DFT results

r2SCAN predicts that Y2MnRh2 in Immm has an electronic density of states near the Fermi level (within about 0.4 eV) of 0.605 states/eV per atom, a spin polarization ratio near the Fermi energy of -14.92 % and a largest local magnetic moment (spin contribution) of 4.024 μB.
HSE06 gives Mo4Co2CuNi in Pmm2 (1 + 1 superlattice) an electronic density of states near the Fermi level (within about 0.4 eV) of 0.570 states/eV per atom.
PBEsol gives PdZnO2 in R-3m an electronic density of states near the Fermi level (within about 0.4 eV) of 0.623 states/eV per atom.
HISS+SOC gives Ta4ReWCr2 in Pmm2 an electronic density of states near the Fermi level (within about 0.4 eV) of 0.467 states/eV per atom.
optPBE-vdW gives 1T-NbTe2 in P-3m1 an electronic density of states near the Fermi level (within about 0.4 eV) of 0.618 states/eV per atom.
HSE06 gives Nb4Se3S3 in Pm (1 + 1 superlattice) (remark: doubtful: the cell's symmetry or starting geometry may have kept it from a lower structure) an electronic density of states near the Fermi level (within about 0.4 eV) of 0.326 states/eV per atom.
PBEsol+SOC gives FeNiZn4CdAg in Pmmm (1 + 1 superlattice) an electronic density of states near the Fermi level (within about 0.4 eV) of 0.523 states/eV per atom, a largest local magnetic moment (spin contribution) of 2.341 μB and a largest single-atom μ_orb (magnitude) of 0.070 μB.
mBEEF predicts that MoPt2-type VNi2 has an electronic density of states near the Fermi level (within about 0.4 eV) of 0.810 states/eV per atom.
PBEsol gives Y2Si3Ge3 in Amm2 (1 + 1 superlattice) an electronic density of states near the Fermi level (within about 0.4 eV) of 0.326 states/eV per atom.
PBEsol+SOC gives Gd3InO in Pm-3m an electronic density of states near the Fermi level (within about 0.4 eV) of 1.780 states/eV per atom, a largest local magnetic moment (spin contribution) of 6.742 μB and a largest single-atom μ_orb (magnitude) of 0.105 μB.
r2SCAN predicts that Pt2B in Pnnm has an electronic density of states near the Fermi level (within about 0.4 eV) of 0.269 states/eV per atom, a G_H of 65.16 GPa, an isotropic Young's modulus in the Voigt–Reuss–Hill (VRH) scheme of 179.3 GPa, a ν (Hill average) of 0.376, a v_L (polycrystal) of 4.395 km/s and an isotropic aggregate V_S of 1.960 km/s.
TASK predicts that YGe3 in Cmcm has an electronic density of states near the Fermi level (within about 0.4 eV) of 0.271 states/eV per atom.